Formula	Symmetry	System	Method	Intraband plasma energy ħω_p [eV]
Cs2SbBr4	I4/mmm	-	r2SCAN+rVV10, from the optical spectrum	3.41
Ca$_2$Pt	Pnma, orthorhombic	-	r2SCAN, from the optical spectrum	2.83
ScIrSn	P-62m	-	r2SCAN, from the optical spectrum	3.30
NbNiTe2	Pmna	-	r2SCAN, from the optical spectrum	1.89
bismuth antimonide	R$\bar{3}$m, rhombohedral	-	r2SCAN, from the optical spectrum	2.07
Mg2Cd	I41/amd	-	r2SCAN, from the optical spectrum	7.44
HfIr$_2$	P6$_3$/mmc, hexagonal	wavelength: 450, thickness: 10	PBE, from the optical spectrum	2.91
CRu$_3$Th	Pm$\bar{3}$m, cubic	-	r2SCAN, from the optical spectrum	4.79
CaPbZn	P6$_3$mc, hexagonal	-	r2SCAN, from the optical spectrum	1.62
MoS$_2$Se$_2$Ta	P$\bar{6}$m2, hexagonal	-	r2SCAN, from the optical spectrum	2.19
AlGaPt	F$\bar{4}$3m, cubic	wavelength: 633, thickness: 10	PBEsol, from the optical spectrum	8.17
Na7InS3	I4/mmm	-	r2SCAN+rVV10, from the optical spectrum	3.01